First-principles data

## Ni8Cu3Ga4Sn2Ge2 [Pm]
r²SCAN results
meta-GGA (r2SCAN) adsorption energy for *H: -0.84 eV

## Nb3C2 [R-3c]
r²SCAN results
net spin moment: 0.00 μ_B/atom

## Ca3SbN [Cmcm]
r²SCAN results
modulus of rigidity: 34 GPa
Young's modulus: 83 GPa

## AlIn2P3 [Cmc2_1]
r²SCAN results
ΔH_f: -0.49 eV per atom

## HfZrNi6 [P63/mmc]
r²SCAN results
net spin moment: 0.00 μ_B/atom

## VScO3 [R-3]
HSE results
remark: the magnetic order is undecided
maximum local magnetic moment: 1.55 μB
magnetisation μ_0M: 0.00 T
energy of the lowest non-ferromagnetic order relative to the ferromagnetic state: -1 meV per magnetic atom

## La2N3 [I-43d]
r²SCAN results
D_calc: 7.06 g/cm3
decomposition energy (negative if stable): 116 meV per atom
cohesive energy E_c: 5.57 eV per atom

## SbB3O6 [Cmc2_1]
r²SCAN results
ΔH_f: -2.24 eV per atom